* high-pressure clinoenstatite (MgSiO3), Cl_{i}: r2SCAN, against HSE06's band edges donor ionization energy ΔE_D from the conduction band edge 4.01 eV, acceptor level above the VBM 2.63 eV, deepest defect transition level, from the nearer of the VBM and CBM 2.63 eV
* Zn2Al2Se5 (space group P21), As on Se's site: r2SCAN, against HSE06's band edges donor ionization energy ΔE_D from the conduction band edge 3.05 eV, acceptor level above the VBM 1.44 eV, deepest defect transition level, from the nearer of the VBM and CBM 1.44 eV, acceptor PL peak energy 1.12 eV, classical carrier capture barrier ΔE_b 0.50 eV
* Be2GeSiP4 (space group I-42m), H_{i}: a hydrogen-like model (on r2SCAN+rVV10's band mass) (remark: a hydrogen-like estimate) donor ionization energy ΔE_D from the conduction band edge 0.04 eV, deepest defect transition level, from the nearer of the VBM and CBM 0.04 eV
* Hf2N2Te (space group P21/m), H_{i}: r2SCAN+rVV10, against HSE06's band edges donor ionization energy ΔE_D from the conduction band edge 0.80 eV, acceptor level above the VBM 0.98 eV, deepest defect transition level, from the nearer of the VBM and CBM 0.80 eV, defect formation energy of interstitial hydrogen in the +1 charge state for E_F at the top of the valence band 0.74 eV
* CdBe2S3 (space group Cmc21), Li_{Be}: r2SCAN, against HSE06's band edges donor ionization energy ΔE_D from the conduction band edge 3.84 eV, acceptor level above the VBM 0.57 eV, deepest defect transition level, from the nearer of the VBM and CBM 0.57 eV, acceptor PL peak energy 3.11 eV, classical carrier capture barrier ΔE_b 4.52 eV
* Mg3CdO4 (space group Pmmm), Cu on Mg's site: r2SCAN, against HSE06's band edges donor ionization energy ΔE_D from the conduction band edge 2.33 eV, acceptor level above the VBM 3.07 eV, energy depth of the deepest Cu-related level 1.11 eV
* AuAlTe2 (space group I-42d), interstitial H: r2SCAN, against HSE06's band edges donor ionization energy ΔE_D from the conduction band edge 0.65 eV, acceptor level above the VBM 0.48 eV, deepest defect transition level, from the nearer of the VBM and CBM 0.48 eV, defect formation energy of interstitial hydrogen in the +1 charge state for E_F at the top of the valence band 1.21 eV
* B4As3S4 (space group P-3), H_{i}: r2SCAN+rVV10, against HSE06's band edges donor ionization energy ΔE_D from the conduction band edge 1.12 eV, acceptor level above the VBM 1.18 eV, deepest defect transition level, from the nearer of the VBM and CBM 0.92 eV, defect formation energy of interstitial hydrogen in the +1 charge state for E_F at the top of the valence band 0.92 eV
* bixbyite In2O3 (space group Ia-3), Fe on In's site: r2SCAN, against HSE06's band edges donor ionization energy ΔE_D from the conduction band edge 1.30 eV, deepest defect transition level, from the nearer of the VBM and CBM 1.30 eV
* wurtzite BSb, H_{i}: r2SCAN, against HSE06's band edges donor ionization energy ΔE_D from the conduction band edge 1.16 eV, acceptor level above the VBM 0.19 eV, deepest defect transition level, from the nearer of the VBM and CBM 0.19 eV, defect formation energy of interstitial hydrogen in the +1 charge state for E_F at the top of the valence band 2.28 eV
* CuZn2AlS4 (space group I-42m), Ni_{Cu}: r2SCAN, against HSE06's band edges donor ionization energy ΔE_D from the conduction band edge 2.18 eV, acceptor level above the VBM 2.52 eV, deepest defect transition level, from the nearer of the VBM and CBM 0.91 eV, acceptor PL peak energy 1.92 eV, classical carrier capture barrier ΔE_b 3.59 eV
* ordered AlSb0.5As0.5 (space group R3m), H_{i}: r2SCAN+rVV10, against HSE06's band edges donor ionization energy ΔE_D from the conduction band edge 0.89 eV, acceptor level above the VBM 0.29 eV, deepest defect transition level, from the nearer of the VBM and CBM 0.29 eV, defect formation energy of interstitial hydrogen in the +1 charge state for E_F at the top of the valence band 1.54 eV